{"compound": "cubic HfRuCoAl intermetallic", "space_group": "F-43m, No. 216", "method": "PBEsol", "Poisson's ratio (Hill average)": 0.274, "longitudinal speed of sound in a polycrystal [km/s]": 5.685, "transverse speed of sound in a polycrystal [km/s]": 3.171, "elastic Debye temperature [K]": 435.1}
{"compound": "cubic Nb6NiPt intermetallic", "space_group": "Pm-3, No. 200", "method": "PBEsol", "Poisson's ratio (Hill average)": 0.317, "longitudinal speed of sound in a polycrystal [km/s]": 5.650, "transverse speed of sound in a polycrystal [km/s]": 2.922, "elastic Debye temperature [K]": 383.0}